First-principles data

[r2SCAN+rVV10] one Ni atom on free-standing monolayer 1T-ZrS2 with two S vacancies, one in each face and as close as they can be (remark: not checked against measurements; the empty opening is metastable): through-sheet diffusion barrier from where the atom lands = 1.59 eV
[HSE06+rVV10 on r2SCAN+rVV10 geometries] isolated Ni atom on suspended graphene with a 555-777 reconstructed double vacancy (remark: not checked against measurements): through-sheet diffusion barrier from where the atom lands = 2.89 eV
[RPBE on r2SCAN+rVV10 geometries] single Pb atom on freestanding pristine monolayer 1H-WS2 (remark: not checked against measurements; assumes that the spin changes freely): through-sheet diffusion barrier from where the atom lands = 8.69 eV
[RPBE on r2SCAN+rVV10 geometries] one Co atom on a free-standing trigonal-prismatic (1H) WS2 monolayer missing two adjacent S atoms from its upper face (remark: not checked against measurements): energy barrier for penetration through the sheet from above, measured from the landing site = 3.40 eV, out-of-plane diffusion barrier across the sheet from the bottom side, from the landing site = 2.16 eV
[r2SCAN+rVV10] one manganese atom on free-standing monolayer 1H-WSe2 with oxygen in place of one selenium of the upper face (remark: not checked against measurements; assumes that the spin changes freely): energy barrier for penetration through the sheet from above, measured from the landing site = 1.98 eV, out-of-plane diffusion barrier across the sheet from the bottom side, from the landing site = 1.36 eV
[RPBE on rev-vdW-DF2 geometries] one Sn atom on free-standing monolayer 1H-TaS2 with O in place of one S of the upper face (remark: not checked against measurements): energy barrier for penetration through the sheet from above, measured from the landing site = 5.40 eV, out-of-plane diffusion barrier across the sheet from the bottom side, from the landing site = 5.45 eV
[r2SCAN+rVV10 on rev-vdW-DF2 geometries] single Cs atom on freestanding pristine monolayer 1H-NbS2 (remark: not checked against measurements; noisy, as this method makes the sheet falsely magnetic): through-sheet diffusion barrier from where the atom lands = 14.78 eV
[r2SCAN+rVV10] single Cu adatom on free-standing monolayer h-BN with one B monovacancy under 6% biaxial tensile strain (remark: not checked against measurements; leaving the opening costs more): through-sheet diffusion barrier from where the atom lands = 0.22 eV
[RPBE on r2SCAN+rVV10 geometries] isolated V atom on substrate-free 1T-HfS2 single layer with a cross-layer S vacancy pair on nearest-neighbour top and bottom sites (remark: not checked against measurements): through-sheet diffusion barrier from where the atom lands = 1.74 eV
[r2SCAN+rVV10] one Nb atom on free-standing graphene with a four-atom hole (one C and its three neighbours) whose 6 rim atoms each carry one H (remark: not checked against measurements; leaving the opening costs more): through-sheet diffusion barrier from where the atom lands = 0.24 eV
[RPBE on r2SCAN+rVV10 geometries] Pt single atom + V_S(top) + V_S(bottom), nearest pair, in free-standing 1T-ZrS2 monolayer (remark: not checked against measurements; the empty opening is metastable; assumes that the spin changes freely; leaving the opening costs more): through-sheet diffusion barrier from where the atom lands = 1.27 eV
[RPBE on r2SCAN+rVV10 geometries] free-standing pristine h-BN monolayer with one Fe adatom (remark: not checked against measurements; assumes that the spin changes freely): through-sheet diffusion barrier from where the atom lands = 4.60 eV
[RPBE on r2SCAN+rVV10 geometries] one Ta atom on suspended single-layer h-BN with a 21.8° tilt GB made of 5-7 rings, B-B bonded (remark: not checked against measurements): energy barrier for penetration through the sheet from above, measured from the landing site = 2.17 eV, out-of-plane diffusion barrier across the sheet from the bottom side, from the landing site = 2.17 eV
[rev-vdW-DF2 on r2SCAN+rVV10 geometries] one Ru atom on free-standing pristine graphene, at 4% biaxial tension (remark: not checked against measurements; assumes that the spin changes freely): through-sheet diffusion barrier from where the atom lands = 6.26 eV
[RPBE on r2SCAN+rVV10 geometries] one Na atom on free-standing monolayer 1H-MoS2 with two S vacancies, one in each face and as close as they can be, at 2% biaxial tension (remark: not checked against measurements): through-sheet diffusion barrier from where the atom lands = 5.27 eV
[rev-vdW-DF2 on r2SCAN+rVV10 geometries] single Sb atom adsorbed on unsupported monolayer h-BN with an O-substituted B vacancy (3 rim sites occupied by O) (remark: not checked against measurements; assumes that the spin changes freely): through-sheet diffusion barrier from where the atom lands = 4.84 eV